First-principles data

compound, symmetry, method, remark, result
sodium chlorate (NaClO3), P213, DFT (r2SCAN), -, nearest neighbours (Cl–O) 1.50 Å; nearest neighbours (Na–O) 2.40 Å
C14H20BClFeOSn, P-1, DFT (r2SCAN), -, r2SCAN gap without the coupling 2.94 eV
Hf4C2Te, R-3m, DFT (r2SCAN), -, plasma frequency 3.11 eV; rms Fermi velocity 3.62 ×10⁵ m/s; resistivity times mean free path 20.5 ×10⁻¹⁶ Ω m²; lowest plasma frequency 1.98 eV; highest plasma frequency 3.54 eV; resistivity times mean free path along best axis 17.1 ×10⁻¹⁶ Ω m²
alpha-zirconium diantimonide, -, DFT (r2SCAN), -, elastic constant (C44) 58.8 GPa; elastic constant (C55) 63.3 GPa; elastic constant (C66) 52.3 GPa
antimony thiophosphate (SbPS4), C2221, r2SCAN+SOC, -, valence spin splitting 17 meV; valence spin splitting coefficient α 0.19 eV Å; conduction spin splitting 110 meV; conduction spin splitting coefficient α 0.73 eV Å
MnFeP2, P21/m, DFT (r2SCAN), -, energy of formation -0.49 eV per atom
Sr2Rh4GaGe3, P-4m2, DFT (r2SCAN), -, permittivity at 633 nm (ε1) -5.6; permittivity at 633 nm (ε2) 13
Rb2KTmF6, C2/m, DFT (r2SCAN), -, mean electron mass 0.54 electron masses
La4Ni3Sn, Pmm2, DFT (r2SCAN), -, colour CIELAB (L*) 77; colour CIELAB (a*) 1; colour CIELAB (b*) 0.00; colour CIELAB (C*) 1
MgPt2Ga, P4/mmm, DFT (r2SCAN), "metallic, and in good metals electrons carry most of the heat", electronic thermal conductivity by Wiedemann Franz at 300 K 120 W/(m K); bulk over shear modulus 2.30; longitudinal sound speed 4.48 km/s; transverse sound speed 2.35 km/s; mean sound speed 2.63 km/s; Debye temperature 318 K; minimum lattice thermal conductivity 0.84 W/(m K)
LaAgHg, P-6m2, DFT (r2SCAN), -, interband ε2 (0.5 eV) 71; interband ε2 (0.75 eV) 58; interband ε2 (1 eV) 41; interband ε2 (1.25 eV) 28; interband ε2 (1.5 eV) 26; interband ε2 (2 eV) 11
C12H12N10O10S2Zn, P-1, r2SCAN+rVV10, -, mean electron mass 5.10 electron masses
NbRu6Al5, Cmmm, DFT (r2SCAN), -, resistivity times mean free path along worst axis 12.3 ×10⁻¹⁶ Ω m²
La4Pd12Ge, Im-3m, DFT (r2SCAN), -, volume 18.8 Å³ per atom
TmCu2Si2, I4/mmm, DFT (r2SCAN), -, wavelength (dip in reflectance) 510 nm; reflectance (dip in reflectance) 43 %
RuPt8, I4/mmm, DFT (r2SCAN), -, colour CIELAB (L*) 89; colour CIELAB (a*) 0.00; colour CIELAB (b*) 3; colour CIELAB (C*) 3
Ba3SrN2F2, Cm, hybrid DFT (HSE06), -, calculated least direct gap 2.17 eV; calculated band gap with spin-orbit coupling 2.15 eV
RaCo2(PO4)2·H2O, C2, r2SCAN+U, -, net moment 0.00 μB per atom
K2Ag2GeBr6, C2/m, r2SCAN+rVV10, -, "electrons per atom (filled shells, K 3p) 6.0; band centre from the valence band top (filled shells, K 3p) -13.13 eV; electrons per atom (filled shells, Ag 4d) 9.9; band centre from the valence band top (filled shells, Ag 4d) -2.96 eV; electrons per atom (filled shells, Ge 4s) 1.9; band centre from the valence band top (filled shells, Ge 4s) -6.40 eV"
CoNi2, I4/mmm, DFT (r2SCAN), -, elastic constant (C11) 425 GPa; elastic constant (C12) 76.6 GPa; elastic constant (C13) 172 GPa; elastic constant (C33) 324 GPa; elastic constant (C44) 148 GPa; elastic constant (C66) 38.8 GPa
HfCrGe, P-62m, DFT (r2SCAN), -, plasma frequency 3.09 eV; rms Fermi velocity 3.57 ×10⁵ m/s; resistivity times mean free path 20.1 ×10⁻¹⁶ Ω m²; lowest plasma frequency 1.47 eV; highest plasma frequency 4.94 eV; resistivity times mean free path along best axis 8.19 ×10⁻¹⁶ Ω m²
Sc3Mn2PtGe3, Amm2, DFT (r2SCAN), -, net moment 0.00 μB per atom
KZnScF6, Imma, DFT (r2SCAN), -, electron density of states mass 0.62 m_e; effective density of conduction states at 300 K 1.2e+19 per cm³; distance to the next conduction band 0.38 eV; hole mass 3.7 m_e; hole density of states mass 8.2 m_e; effective density of valence states at 300 K 5.9e+20 per cm³
CaVF5, P21/c, r2SCAN+U, -, largest spin moment within a sphere 1.50 μB; mean spin splitting in the top 1 eV of filled states 0.001 eV; mean spin splitting in the bottom 1 eV of empty states 0.003 eV; best other order less best altermagnet 0.0 meV per magnetic atom
sodium uranyl tricarbonate (Na4UO2(CO3)3), Cc, DFT (r2SCAN), -, "electrons per atom (filled shells, O 2p) 4.7; band centre from the valence band top (filled shells, O 2p) -2.48 eV"
In2BiSb, P-4m2, r2SCAN+rVV10, -, field gradient Vzz (In) 1.17 ×10²¹ V/m²; field gradient's asymmetry (In) 0.80; quadrupole coupling size (In) 21.9 MHz; highest NQR line (In) 3.46 MHz; field gradient Vzz (Bi) 1.10 ×10²¹ V/m²; field gradient's asymmetry (Bi) 0.00
La2Ni3P, Fmmm, DFT (r2SCAN), -, nearest neighbours (Ni–P) 2.26 Å; nearest neighbours (La–Ni) 3.07 Å
BaSrNi2As4, Amm2, DFT (r2SCAN), -, field gradient Vzz (Ba) 1.17 ×10²¹ V/m²; field gradient's asymmetry (Ba) 0.55; quadrupole coupling size (Ba) 6.70 MHz; highest NQR line (Ba) 3.52 MHz; field gradient Vzz (Sr) -0.45 ×10²¹ V/m²; field gradient's asymmetry (Sr) 0.31
Nb5V5Ge6, Amm2, DFT (r2SCAN), -, nearest neighbours (V–V) 2.48 Å; nearest neighbours (V–Ge) 2.52 Å; nearest neighbours (Nb–Ge) 2.60 Å
melilite-type La2Be2GeO7, -, DFT (r2SCAN), -, "electrons per atom (filled shells, Ge 4p) 1.0; band centre from the valence band top (filled shells, Ge 4p) -4.40 eV; electrons per atom (filled shells, O 2p) 4.9; band centre from the valence band top (filled shells, O 2p) -2.22 eV"
C12H12N2O2S2, P-1, r2SCAN+rVV10, -, mean Bader charge (C) 0.31 e; mean Bader charge (H) 0.07 e; mean Bader charge (O) -1.20 e; mean Bader charge (N) -1.29 e; mean Bader charge (S) 0.20 e
RbPbCuCl4, P21/m, r2SCAN+rVV10, -, mean Bader basin volume (Rb) 27.6 Å³; mean Bader basin volume (Pb) 23.1 Å³; mean Bader basin volume (Cu) 13.4 Å³; mean Bader basin volume (Cl) 29.5 Å³